Computed values

r²SCAN run on glassy InGaZnO4, 11 non-hydroxyl O atoms (those within 4 Å of the defect) at interstitial H (charge -1; as a hydroxyl; nearest metals Zn at 2.6 Å, Zn at 2.7 Å, In at 2.7 Å, Ga at 3.1 Å and Ga at 3.3 Å) (remark: not checked against measurements; a learned potential made the glass; metals trap two of the electrons, and in HSE06 such forms are almost never as stable as charge +1; includes a lasting rearrangement of the glass; without the cell's charged background, about 0.2 eV higher per unit of positive charge) finished: initial-state ⟨E_B(defect) − E_B(no defect)⟩ for the O 1s level of the same atoms = 0.04 eV